Calculated properties

WSi₂(110)/Si(111) contact with As dopant atoms on interfacial Si sites (impurity sheet density 1.95×10¹⁴ cm⁻²) was studied in r2SCAN (remark: an idealized interface; this method failed its lab check), where its n-type Schottky barrier height equals 0.05 eV and its hole Schottky barrier height equals 0.73 eV. the 2D heterostructure Mo₀.₇₅W₀.₂₅Se₂/HfNCl was studied in r2SCAN+rVV10 with HSE06 band edges, where its conduction band discontinuity ΔEc (positive if higher in the top layer) equals 0.348 eV. the interface between Os(0001) and B-terminated Ta₂B(001) was studied in r2SCAN+rVV10, where its interface separation energy equals 5.68 J/m2, its min(W_sep, 2γ_metal) equals 5.68 J/m2, its contact angle (CA) equals 56 ° and its interface spacing equals 1.51 Å. Within r2SCAN with HSE06 band edges, diamond(110) covered by TiAl (remark: this method failed its lab check) is found to have an electron injection barrier of 4.33 eV and a hole injection barrier of 0.97 eV. Within r2SCAN+rVV10, the orthorhombic ZrGe₂(010)/orthorhombic Sb₂Se₃(100) interface (remark: this method failed a lab check: work of separation) is found to have a work of separation per unit area of 1.21 J/m2. Within r2SCAN+rVV10 with HSE06 band edges, F-43m InP(100) on I-42m Cu2ZnSiTe4(001) is found to have a valence band discontinuity ΔEv (positive if higher in the film) of 0.11 eV and a conduction band discontinuity ΔEc (positive if higher in the film) of 0.62 eV. Si0.75Ge0.25/Si0.9375Sn0.0625 on Si(110) was studied in HSE06 + spin-orbit coupling, where its conduction band discontinuity ΔEc (positive if higher in the second layer) equals -0.134 eV, its valence band discontinuity ΔEv (positive if higher in the first layer) equals 0.006 eV, its calculated band gap of the first layer equals 0.907 eV and its calculated band gap of the second layer equals 0.778 eV. Within r2SCAN, the crystalline Zr₃HfC₄/Al₂O₃ interface (remark: a learned potential made the glass; this method failed its lab check) is found to have an effective work function (EWF) of 4.621 eV. Within r2SCAN+rVV10 with HSE06 band edges, cubic PrN(100) grown on cubic Lu₂O₃(100) (remark: 4f levels left out) is found to have a valence band discontinuity ΔEv (positive if higher in the film) of 2.59 eV and a conduction band discontinuity ΔEc (positive if higher in the film) of -2.71 eV. Within r2SCAN+rVV10 with HSE06 band edges, monolayer GaS in contact with W(100) (remark: the sheet didn't stay whole; this method failed a lab check: a barrier's change between two contacts, against spectra) is found to have an electron injection barrier of 1.659 eV and a hole injection barrier of 1.616 eV. the interface between Al(111) and Ta₂C(01−12) was studied in r2SCAN+rVV10 (remark: this method failed its lab check), where its interface separation energy equals 3.40 J/m2, its min(W_sep, 2γ_metal) equals 2.06 J/m2 and its contact angle (CA) equals 0 °. the interface between Al₃Sc(111) and TaC(001) was studied in r2SCAN+rVV10, where its interface separation energy equals 1.92 J/m2, its min(W_sep, 2γ_metal) equals 1.92 J/m2, its contact angle (CA) equals 74 ° and its interface spacing equals 2.31 Å. the cubic Co₂MnGa(100)/cubic BaZrO₃(100) interface was studied in r2SCAN+rVV10 (remark: this method failed a lab check: work of separation), where its work of separation per unit area equals 3.01 J/m2. P-62m TaN(10-10) on P63/m Si3N4(10-10) was studied in r2SCAN+rVV10 with HSE06 band edges (remark: this method failed a lab check: a barrier's change between two metals on one substrate), where its electron injection barrier equals 2.77 eV and its hole injection barrier equals 3.02 eV. Within r2SCAN+rVV10 with HSE06 band edges, Fm-3m Pt(100) on Fm-3m RbF(100) (remark: this method failed a lab check: a barrier's change between two metals on one substrate) is found to have an electron injection barrier of 5.38 eV and a hole injection barrier of 2.36 eV. Within r2SCAN with HSE06 band edges, Si(111) covered by MoSi₂, with Mg segregated at the interface (remark: this method failed its lab check) is found to have an electron injection barrier of 0.48 eV and a hole injection barrier of 0.63 eV. amorphous Hf0.6Sc0.4O1.54N0.17 on GaN was studied in r2SCAN with hybrid band edges (remark: a learned potential made the glass; this method failed a lab check: barrier for electrons), where its conduction band discontinuity ΔEc (positive if higher in the insulator) equals 1.497 eV. Within r2SCAN+rVV10, the orthorhombic BaCO₃(001)/hexagonal GaN(10-10) interface is found to have a work of separation per unit area of 0.96 J/m2, a minimum interfacial distance of 2.05 Å and an interface dipole (ID) of -2.53 eV. Within HSE06 + spin-orbit coupling, CdSe0.375Te0.625/Cd0.3125Mg0.6875S0.125Te0.875 on CdTe(110) is found to have a conduction band discontinuity ΔEc (positive if higher in the second layer) of 0.780 eV, a valence band discontinuity ΔEv (positive if higher in the first layer) of 0.287 eV, a calculated band gap of the first layer of 0.966 eV and a calculated band gap of the second layer of 2.033 eV. the interface between Na(110) and LiYF₄(112) was studied in r2SCAN+rVV10, where its interface spacing equals 1.83 Å. the fcc Cu(111)/cubic GaP(111)B interface was studied in r2SCAN+rVV10, where its minimum interfacial distance equals 2.29 Å and its interface dipole (ID) equals -0.78 eV. monoclinic TaSb₂(001)/monoclinic GeS₂(001) was studied in r2SCAN+rVV10 with HSE06 band edges (remark: this method failed a lab check: a barrier's change between two metals on one substrate), where its electron injection barrier equals 1.60 eV and its hole injection barrier equals 1.86 eV. Pnma Sr2Ge(001) on I41/amd TiO2(112) was studied in r2SCAN+rVV10, where its work of separation per unit area equals 1.07 J/m2, its minimum interfacial distance equals 2.41 Å and its interface dipole (ID) equals -2.63 eV. the Dy₀.₈Zr₀.₂O₁.₆/GaN heterojunction was studied in r2SCAN with hybrid band edges (remark: a learned potential made the glass; this method failed a lab check: barrier for electrons; 4f levels left out), where its conduction band discontinuity ΔEc (positive if higher in the insulator) equals 1.529 eV.